First-principles data

At the LDA level, a freestanding sheet of At₂Br [C2, monoclinic] (number of layers: 3) shows a CBM effective mass of 0.45 mₑ.
At the HISS level, MgCu2GeSe4 [I-42m] shows a CBM effective mass of 0.17 mₑ.
At the HISS+SOC level, Li₂Ba₂ZrS₅ [C2/m, monoclinic] shows a CBM effective mass of 0.54 mₑ.
At the r²SCAN level, MgCu₂SiTeS₃ [Pmn2₁, orthorhombic] shows a CBM effective mass of 0.26 mₑ.
At the OFR2 level, ordered Al₀.₇₅In₀.₂₅P₀.₂₅As₀.₂₅Sb₀.₅ [Amm2, orthorhombic] shows a CBM effective mass of 0.18 mₑ.
At the r²SCAN level, BaMgBiH [P3m1, trigonal] shows a CBM effective mass of 0.25 mₑ.
According to HLE16, KBiSe₂ [R3m, rhombohedral] has a CBM effective mass of 0.30 mₑ.
According to r²SCAN, ordered Ga₀.₈Al₀.₁In₀.₁As₀.₂P₀.₈ [C2, monoclinic] has a CBM effective mass of 0.22 mₑ.
According to vdW-DF2, ScAsS₄ [P1̄, triclinic] has a CBM effective mass of 1.08 mₑ.
According to MS-PBEl, In2Se5 [C2/m] has a CBM effective mass of 0.22 mₑ.
At the rev-vdW-DF2 level, Ca₄BiTe₂Br [I4/mmm, tetragonal] (remark: doubtful) shows a CBM effective mass of 0.36 mₑ.
According to r²SCAN, NaAg₃ZrS₄ [P4̄3m, cubic] has a CBM effective mass of 0.35 mₑ.
According to SG4, Na₂ScSbSe₂S₂ [P2/m, monoclinic] has a CBM effective mass of 0.68 mₑ.
At the HSE level, ordered Al₀.₁In₀.₃Ga₀.₆P [P1, triclinic] (remark: doubtful) shows a CBM effective mass of 0.37 mₑ.
At the MS1 level, ordered LiAl₀.₅Ga₀.₅TeSe [P1, triclinic] (remark: doubtful) shows a CBM effective mass of 0.36 mₑ.
At the r²SCAN level, VSe₂H [R3m, rhombohedral] shows a CBM effective mass of 0.85 mₑ.
At the r²SCAN level, ordered CdAs₁.₂₅P₀.₇₅ [P1, triclinic] shows a CBM effective mass of 0.52 mₑ.
According to GGA-PBEsol, RaI₄ [P1̄, triclinic] has a CBM effective mass of 0.47 mₑ.
According to r²SCAN, Mg₃BN₃ [P4/mmm, tetragonal] has a CBM effective mass of 0.30 mₑ.
According to LDA, Hg4Se3S [Pm] has a CBM effective mass of 0.30 mₑ.
According to PBEsol+D3(BJ), a freestanding sheet of As₂Se₃ [P3̄m1, trigonal] (number of layers: 3) has a CBM effective mass of 0.09 mₑ.
At the r²SCAN+D4 level, Al₅NAs₄ [Cm, monoclinic] (remark: doubtful) shows a CBM effective mass of 0.18 mₑ.
At the r²SCAN level, ordered Sn₁.₂₅Ge₀.₂₅Si₁.₅N₄ [P1, triclinic] shows a CBM effective mass of 0.35 mₑ.
According to r²SCAN+D3(BJ), a freestanding sheet of Sn₂PtS₄Se₂ [Cm, monoclinic] (number of layers: 2) has a CBM effective mass of 1.34 mₑ.
At the LDA (VWN) level, Li2ScSbS4 [P2/m] shows a CBM effective mass of 0.68 mₑ.
According to r²SCAN, CaBi₂O₆ [P3̄1m, trigonal] has a CBM effective mass of 0.37 mₑ.
At the optPBE-vdW level, Sr4NiS6 [R-3c] shows a CBM effective mass of 0.63 mₑ.
At the GGA-PBEsol level, ordered Cd₀.₅Zn₀.₅Te₀.₇₅S₀.₂₅ [Cm, monoclinic] (remark: doubtful: the gap is so narrow that the bands may be inverted) shows a CBM effective mass of 0.07 mₑ.
At the GGA-PBEsol level, Ba₅CaAs₆ [Amm2, orthorhombic] (remark: doubtful: the gap is so narrow that the bands may be inverted) shows a CBM effective mass of 0.26 mₑ.
According to rev-vdW-DF2, a freestanding sheet of HfSeH₂ [R3̄m, rhombohedral] (number of layers: 2) has a CBM effective mass of 0.66 mₑ.
According to r²SCAN+SOC, MgZrRhIn [F4̄3m, cubic] has a CBM effective mass of 0.76 mₑ.
At the GGA-PBEsol level, CuZn₂P₂O₈ [P1̄, triclinic] (remark: doubtful) shows a CBM effective mass of 3.62 mₑ.